First-principles data

high-pressure δ-V₂O₅, Ag_V, site fraction 1/8 by HSE (remark: doubtful) -> theoretical widest gap near the Fermi level 1.141 eV; vs experiment: undoped V2O5 (orthorhombic, Pmmn): band gap 2.24 eV (semiconducting state, below transition temperature)
triclinic AlY₃La₄O₁₂ (P-1, triclinic) by HSE -> theoretical band gap 5.92 eV
hexagonal IrB₃ (P6₃/mmc, hexagonal), neutral V_B (6-fold site), supercell size: 32 atoms, chemical potential limit: Ir-rich by r2SCAN+D3(BJ)+SOC -> formation energy 0.69 eV
Cu4Al4TeSe3S4 (P1) by PET-MAD-S 1.6+D3(BJ) (machine-learned potential) -> volume 20.2 Å³ per atom
orthorhombic Cr₂MnTeO₈ (Cmmm, orthorhombic), (100)-oriented surface, 9.5 Å slab by GGA-PBEsol (remark: not the ground state) -> work function 5.45 eV
Sb2STe2 (P2/m) by HSE06+D3 -> mean spacing of the layers 10.16 Å
Rb3TaS2Se2 (Fmm2) by HSE -> lattice constant a 10.45 Å, lattice constant b 12.76 Å, lattice constant c 8.526 Å
trigonal Al₄Ga₁₂AsN₁₃P₂ (P3m1, trigonal), dopants on mutually distant sites by r²SCAN -> density of states within about 0.4 eV of the Fermi level 0.033 states/eV per atom